Computed values

- Zr2S3 (R-3), Hf substituting for Zr (site 2 of 3), 1 in 16: HSE06 hybrid DFT (remark: doubtful: it includes the strain energy of another functional's geometry) ΔE_sub 0.20 eV
- ordered Hf0.25Zr0.75Se1.5Te0.5 (P3m1), Br substitutional on Se (site 2 of 6), 1 in 18: HSE06+D3(BJ) (remark: doubtful: it includes the strain energy of another functional's geometry) ΔE_sub 0.15 eV
- stannite-type ZnCu2GeS4, In substitutional on Zn, 1 in 5: r2SCAN+rVV10 ΔE_sub 1.52 eV
- Ag2CuSbS4 (I-42m), As substituting for S, 1 in 16: DFT (PBEsol) ΔE_sub 0.94 eV
- CoRu5MoW (Amm2), Ga substitutional on Co, 1 in 4: BEEF-vdW (remark: doubtful: it includes the strain energy of another functional's geometry) ΔE_sub -0.35 eV
- WC-type RuB, Pt substitutional on Ru, 1 in 18: r2SCAN meta-GGA ΔE_sub 0.81 eV
- M-fergusonite NbLuO4, Gd substitutional on Lu, 1 in 4: MS-B86bl (remark: doubtful: it includes the strain energy of another functional's geometry) ΔE_sub -0.04 eV
- Sc4Sb3Se (Pmm2), S substitutional on Se, 1 in 4: PET-OMAD-S (machine-learned potential) ΔE_sub -0.16 eV